Within r2SCAN shifted to the HSE06 gap, SrLaMnN4 (P21/m) is found to have a refractive index at long wavelengths of 2.64, an electronic permittivity of 6.95, a refractive index at 589 nm of 3.04, a birefringence at long wavelengths of 0.156, a birefringence at 589 nm of 0.232 and an onset of direct absorption at 1 per μm of 2.23 eV.
KEu(SO$_4$)F (P-1) was studied in r2SCAN shifted to the HSE06 gap, where its refractive index at long wavelengths equals 1.59, its electronic permittivity equals 2.53, its refractive index at 589 nm equals 1.61, its birefringence at long wavelengths equals 0.027, its birefringence at 589 nm equals 0.033 and its Abbe number equals 40.
Ba$_3$FeTa$_2$O$_9$ (C2/m) was studied in r2SCAN+U shifted to the HSE06 gap, where its refractive index at long wavelengths equals 2.13, its electronic permittivity equals 4.55, its refractive index at 589 nm equals 2.20, its birefringence at long wavelengths equals 0.025, its birefringence at 589 nm equals 0.034 and its onset of direct absorption at 1 per μm equals 2.86 eV.
SrMoF5 (C2/c) was studied in r2SCAN+U shifted to the HSE06 gap, where its refractive index at long wavelengths equals 1.56, its electronic permittivity equals 2.44, its refractive index at 589 nm equals 1.58, its birefringence at long wavelengths equals 0.038, its birefringence at 589 nm equals 0.040 and its Abbe number equals 56.
CsGaUBr$_6$ (P-31c) was studied in r2SCAN+U shifted to the HSE06 gap, where its refractive index at long wavelengths equals 1.76, its electronic permittivity equals 3.11, its refractive index at 589 nm equals 1.82, its birefringence at long wavelengths equals 0.056, its birefringence at 589 nm equals 0.081 and its onset of direct absorption at 1 per μm equals 2.65 eV.
Within r2SCAN+rVV10 shifted to the HSE06 gap, C$_{14}$H$_{20}$N$_2$O$_3$ (C2) is found to have a refractive index at long wavelengths of 1.71, an electronic permittivity of 2.93, a refractive index at 589 nm of 1.75, a birefringence at long wavelengths of 0.193, a birefringence at 589 nm of 0.219 and a Abbe number of 30.
C17H12FNO3 (P21) was studied in r2SCAN+rVV10 shifted to the HSE06 gap, where its refractive index at long wavelengths equals 1.85, its electronic permittivity equals 3.44, its refractive index at 589 nm equals 1.94, its birefringence at long wavelengths equals 0.460, its birefringence at 589 nm equals 0.559 and its Abbe number equals 13.
SrAu(SeO$_3$)$_2$ (C2/c) was studied in r2SCAN shifted to the HSE06 gap, where its refractive index at long wavelengths equals 1.94, its electronic permittivity equals 3.77, its refractive index at 589 nm equals 2.13, its birefringence at long wavelengths equals 0.330, its birefringence at 589 nm equals 0.736 and its onset of direct absorption at 1 per μm equals 2.37 eV.
RbAg2VBr6 (P1) was studied in r2SCAN+U+rVV10 shifted to the HSE06 gap, where its refractive index at long wavelengths equals 2.06, its electronic permittivity equals 4.23, its refractive index at 589 nm equals 2.03, its birefringence at long wavelengths equals 0.073, its birefringence at 589 nm equals 0.207 and its onset of direct absorption at 1 per μm equals 1.83 eV.
Within r2SCAN+U shifted to the HSE06 gap, double perovskite Ca2CoReO6 is found to have a refractive index at long wavelengths of 2.66, an electronic permittivity of 7.05, a refractive index at 589 nm of 1.83, a birefringence at long wavelengths of 0.354, a birefringence at 589 nm of 0.570 and an onset of direct absorption at 1 per μm of 1.19 eV.
Cs$_2$NaErF$_6$ double perovskite was studied in r2SCAN shifted to the HSE06 gap (remark: 4f levels left out), where its refractive index at long wavelengths equals 1.50, its electronic permittivity equals 2.25, its refractive index at 589 nm equals 1.51, its Abbe number equals 90, its onset of direct absorption at 1 per μm equals 9.33 eV and its theoretical onset above band gap equals 0.03 eV.
Ca$_3$AlN$_3$ (Cmcm) was studied in r2SCAN shifted to the HSE06 gap, where its refractive index at long wavelengths equals 2.41, its electronic permittivity equals 5.82, its refractive index at 589 nm equals 2.72, its birefringence at long wavelengths equals 0.260, its birefringence at 589 nm equals 0.629 and its onset of direct absorption at 1 per μm equals 1.35 eV.
Within r2SCAN+rVV10 shifted to the HSE06 gap, Np(BH$_4$)$_4$ (P4$_2$/nmc) is found to have a refractive index at long wavelengths of 1.62, an electronic permittivity of 2.61, a refractive index at 589 nm of 1.64, a birefringence at long wavelengths of 0.013, a birefringence at 589 nm of 0.014 and a Abbe number of 45.
Na$_2$Cr$_2$TiSe$_6$ (C2/m) was studied in r2SCAN shifted to the HSE06 gap, where its refractive index at long wavelengths equals 3.04, its electronic permittivity equals 9.24, its refractive index at 589 nm equals 3.07, its birefringence at long wavelengths equals 0.694, its birefringence at 589 nm equals 0.053 and its onset of direct absorption at 1 per μm equals 1.37 eV.
FrBCl$_4$ (Pmn2$_1$) was studied in r2SCAN+rVV10 shifted to the HSE06 gap, where its refractive index at long wavelengths equals 1.64, its electronic permittivity equals 2.68, its refractive index at 589 nm equals 1.65, its birefringence at long wavelengths equals 0.016, its birefringence at 589 nm equals 0.017 and its Abbe number equals 54.
Within r2SCAN+U shifted to the HSE06 gap, Rb$_7$Fe$_2$O$_8$ (P2$_1$/c) is found to have a refractive index at long wavelengths of 1.90, an electronic permittivity of 3.59, a refractive index at 589 nm of 1.90, a birefringence at long wavelengths of 0.053, a birefringence at 589 nm of 0.230 and an onset of direct absorption at 1 per μm of 1.34 eV.